Ge3O8Zr [P2] | SevenNet-l3i5 (machine-learned potential) | arithmetic mean of the Voigt and Reuss shear moduli 77.84 GPa | polycrystalline Young's modulus (Hill) 206.6 GPa | alloy formation enthalpy from the Pbcn parent compounds GeO2 and ZrO2 36.99 meV per atom | Poisson's ratio (Voigt–Reuss–Hill average) 0.327 | speed of sound (longitudinal, polycrystalline) 7.197 km s⁻¹ | polycrystalline transverse sound velocity 3.650 km s⁻¹
LaFe2Si, (11-20) film, about 8 Å thick (on the ordered crystal's own axes) | MS1 | average DOS within approximately ±0.2 eV of the Fermi level 0.720 states/eV per atom | spin polarisation near the Fermi level -13.28 % | largest on-site spin moment 1.939 Bohr magnetons
Ge4Ni3PdPt4 [I-42m] | PET-OMat-S (machine-learned potential) | bulk elastic modulus 177 GPa
Ba2GeIrPt [P4/nmm] | HSE06 | C33 62.14 GPa | C44 9.75 GPa | Poisson's ratio (Voigt–Reuss–Hill average) 0.313
Cl2Cs2F4Se [I4/m] | PBEsol | wavenumber of the lowest-lying optical phonon at the Brillouin zone centre (negative if imaginary) 18.03 1/cm
RuIr3 [P63/mmc], (0001) surface, 10.9 Å film | r2SCAN | work function φ 5.51 eV
As4Ga5N [Imm2], neutral Ga vacancy defect (Vac_Ga) (next to 1 N), periodic cell with 30 atoms | r2SCAN | displacement d_max of the most displaced host atom 0.889 Å
Ni3Sn-type AlLa3 [P63/mmc], (0001) facet, thickness t = 13.4 Å | LDA | work function φ 3.38 eV
Ag9Al2Sn [P4/mmm], Fe substitutional on Al (Fe_Al), 1 in every 4 substituted | r2SCAN | average DOS within approximately ±0.4 eV of the Fermi level 0.350 states/eV per atom | spin polarisation near the Fermi level -19.38 % | total spin magnetic moment of the cell 3.386 Bohr magnetons | largest on-site spin moment 3.301 Bohr magnetons
1T-NbS2 [P-3m1], Sb substituting for Nb, 1 in 9 | HSE06+D3(BJ) (remark: doubtful: it includes the strain energy of another functional's geometry) | substitution energy E_sub 2.56 eV
RbNiInCl6 [P312], neutral Cl interstitial, 27-atom cell, from the pure elements | r2SCAN (remark: doubtful) | formation energy 0.88 eV
Ag3AuHg2O8 [P-1] | optB88-vdW | electron effective mass 1.73 mₑ